{"formula": "ZrTi5N4O6", "sg": "Cm", "case": "(001) plane strained biaxially by -1%", "xc": "DFT (PBE)", "directional harmonic mean hole mass ⟨1/m_h*⟩⁻¹ [m0]": 0.900, "E_strained − E_unstrained [meV/atom]": 3.166, "mean in-plane stress σ_∥ (positive = tensile) [GPa]": -3.879}
{"formula": "cubic K2SnBr6", "sg": "Fm-3m", "case": "on the lattice of K2SeBr6", "xc": "DFT (PBEsol)", "remark": "doubtful", "directional harmonic mean hole mass ⟨1/m_h*⟩⁻¹ [m0]": 0.940}
{"formula": "ZnSn3O4", "sg": "I4mm", "case": "-1% uniaxial strain along [001]", "xc": "PBE+U+D3(BJ)-ATM", "directional harmonic mean hole mass ⟨1/m_h*⟩⁻¹ [m0]": 1.218, "E_strained − E_unstrained [meV/atom]": 0.192, "uniaxial normal stress (compression negative) [GPa]": -0.332}
{"formula": "SrBiS2F", "case": "two-dimensional structure", "xc": "DFT (PBEsol)", "directional harmonic mean hole mass ⟨1/m_h*⟩⁻¹ [m0]": 0.100}